Simulation summary

formula; space group; case; method; remark; result
B20 CrSi(001) surface; -; 11.4 Å slab; DFT-PBEsol; doubtful; "average nearest-neighbor distance ⟨dNN⟩ 2.300 Å; z_max − z_min of the slab's atomic positions 9.971 Å; shortest interatomic contact 2.207 Å"
Ru(10-10) surface; -; 7.0 Å slab; DFT (LDA); -; "average nearest-neighbor distance ⟨dNN⟩ 2.579 Å; z_max − z_min of the slab's atomic positions 5.145 Å; shortest interatomic contact 2.577 Å"
TiHfCN(11-20) surface; R3m, rhombohedral; 4.7 Å slab; DFT-PBE; -; "average nearest-neighbor distance ⟨dNN⟩ 2.104 Å; z_max − z_min of the slab's atomic positions 3.241 Å; shortest interatomic contact 2.067 Å"
CuSnS2; P4mm, tetragonal; 2D sheet, 2 monolayers; rev-vdW-DF2; -; "average nearest-neighbor distance ⟨dNN⟩ 2.420 Å; distance between the outermost atomic planes 5.787 Å; avg. interlayer spacing 4.015 Å"
NbCrC; P4/nmm; (100) surface, 4.6 Å film; DFT-PBEsol; doubtful; "average nearest-neighbor distance ⟨dNN⟩ 1.992 Å; z_max − z_min of the slab's atomic positions 3.136 Å; shortest interatomic contact 1.903 Å"
TaSe2; P63/mmc; sheet, 1 layer; PBE+D3(BJ); -; "average nearest-neighbor distance ⟨dNN⟩ 2.602 Å; distance between the outermost atomic planes 3.364 Å; length of lattice vector a 3.438 Å"
FeCo3(110) surface; P4/mmm, tetragonal; 5.3 Å slab; DFT-PBE; -; "average nearest-neighbor distance ⟨dNN⟩ 2.468 Å; z_max − z_min of the slab's atomic positions 3.574 Å; shortest interatomic contact 2.446 Å"
Ga3Te2Se; Cm, monoclinic; 2D sheet, 2 monolayers; PBE+D3(BJ); -; "average nearest-neighbor distance ⟨dNN⟩ 2.520 Å; distance between the outermost atomic planes 12.82 Å; avg. interlayer spacing 7.271 Å"